First-principles data

When MnVO3 (Cc, #9) is calculated with r2SCAN+U, the min. optical phonon freq. (Γ point) is 151 cm-1.